At the PBEsol on HSE06 geometries level, an Ag substitutional on Ga (AgGa) in GaAs (charge -1, spin 1/2, about C1 symmetry, nucleus: As with 3 Ga at 2.42 to 2.44 Å and 1 Ag at 2.55 Å, with the most spin) (remark: sensitive to the k-mesh; rough, as it's sensitive to the k-mesh) shows a quadrupole coupling eQVzz/h of ⁷⁵As of 17.1 MHz.
According to r2SCAN on HSE06 geometries, As on N's site next to As on N's site in wurtzite GaN in P63mc (charge +1, spin 1/2, about Cs symmetry, nucleus: As with 4 Ga at 2.28 to 2.34 Å, part of the defect and with the most spin, mean of 2 alike) has a quadrupole coupling eQVzz/h of ⁷⁵As of 134 MHz and a net spin on the atom (in its Voronoi cell) of 0.257 electrons.